{"formula": "In2CS", "sg": "R3m", "xc": "PBE", "remark": "without LO-TO splitting", "highest-frequency Γ mode without LO–TO splitting [cm⁻¹]": 508}
{"formula": "Ge2As2Te5", "sg": "P-3m1", "case": "+2% biaxial strain in the (0001) plane", "xc": "HSE06@PBE", "remark": "doubtful: the step to a band edge, which was taken from another method's bands, may not hold here", "calculated direct band gap [eV]": 0.550}
{"formula": "InGa3P4", "sg": "P3m1", "xc": "r2SCAN", "elastic-constant Debye temperature TD [K]": 399.4}
{"formula": "CaTi4S8", "sg": "R-3m", "xc": "PBE", "formation enthalpy [eV/atom]": -1.51}
{"formula": "Hf3TiO8", "sg": "P-4m2", "case": "using the Hf3ZrO8 cell parameters", "xc": "r2SCAN0", "calculated direct band gap [eV]": 4.852}
{"formula": "SnSiO4", "sg": "Cmmm", "case": "biaxial ε∥ = +0.8%, (001) plane", "xc": "PBE", "remark": "without LO-TO splitting", "highest-frequency Γ mode without LO–TO splitting [cm⁻¹]": 792}
{"formula": "LaLuAl2O6", "sg": "I-42m", "case": "+1.2% uniaxial deformation along [001]", "xc": "HSE06@PBE", "calculated band gap Eg [eV]": 5.51}
{"formula": "SnO", "sg": "Cmce", "case": "initial space group Cmc21", "xc": "r2SCAN+rVV10", "density [g/cm3]": 6.343, "average nearest-neighbor distance [Å]": 2.142, "cell parameter a [Å]": 4.522, "cell length b [Å]": 5.150, "lattice parameter c [Å]": 12.11, "minimum distance from Sn to any other atom [Å]": 2.142, "measured": "SnO (cubic or tetragonal): density = 6.446 g/cm³"}
{"formula": "Pb2SiGe3", "sg": "P3m1", "case": "+3% biaxial strain in the (0001) plane, other dimensions held", "xc": "PBE", "remark": "doubtful", "strain energy Es [meV/atom]": 14.57}
{"formula": "WMo3Se2Te6", "sg": "Pm", "case": "biaxial ε∥ = +0.5%, (001) plane", "xc": "rev-vdW-DF2", "first-shell Se bond distance (max.) [Å]": 2.567, "ε⊥ (normal to the (001) plane) [%]": -0.268}
{"formula": "Sc2CrO5", "sg": "Cmc21", "xc": "PBE+U", "cell parameter a [Å]": 3.834, "cell length b [Å]": 10.16, "lattice parameter c [Å]": 10.33}
{"formula": "LaYN2", "sg": "R-3m", "xc": "WC", "E − E(C2/m ordering) [meV/atom]": -11.81}
{"formula": "B2NSb", "sg": "P3m1", "case": "biaxial ε∥ = +2%, (0001) plane", "xc": "r2SCAN", "DOS(EF) [states/eV per atom]": 0.202}
{"formula": "Ag3CuCl4", "sg": "R-3m", "xc": "PBE", "remark": "without LO-TO splitting", "highest-frequency Γ mode without LO–TO splitting [cm⁻¹]": 193}
{"formula": "Ba2ZrSnS6", "sg": "P4/mmm", "xc": "PBE", "average DOS within approximately ±0.2 eV of the Fermi level [states/eV per atom]": 0.236}
{"formula": "B2NP", "sg": "P-6m2", "case": "at 1 GPa", "xc": "PBE+D3(BJ)", "wavenumber of the lowest-lying optical phonon at the Brillouin zone centre (negative if imaginary) [cm⁻¹]": -249.8}
{"formula": "WMoC", "sg": "Pna21", "xc": "r2SCAN", "V/N [Å³ per atom]": 12.5}
{"formula": "SrAl2HfO6", "sg": "R32", "xc": "PBEsol", "cell parameter a [Å]": 5.257, "lattice parameter c [Å]": 12.73, "density [g/cm3]": 6.803, "average nearest-neighbor distance [Å]": 1.954}
{"formula": "MgCd2SeTe2", "sg": "P3m1", "xc": "revPBE+D3", "B0 [GPa]": 42}
{"formula": "rhombohedral BiAlO3", "sg": "R3c", "case": "under +3.6% shear between [0001] and [1-100]", "xc": "HSE06@PBE", "calculated band gap Eg [eV]": 4.00}
{"formula": "Cd3MnTe4", "sg": "Pmm2", "case": "biaxial ε∥ = +1.5%, (001) plane", "xc": "LDA", "magnetic moment [μB per atom]": 0.00}
{"formula": "Ba2MnGe2O8", "sg": "P4bm", "xc": "r2SCAN", "highest spin moment of any atom [μB]": 2.670}
{"formula": "zinc-blende GaAs", "sg": "F-43m", "xc": "PBE", "calculated direct band gap [eV]": 0.686, "measured": "band gap = 1.4 eV (cubic, 298 K)"}
{"formula": "Hg2Mg3S4Se", "sg": "R3m", "xc": "r2SCAN", "remark": "doubtful: it includes the strain energy of another functional's geometry", "formation enthalpy [eV/atom]": -1.05}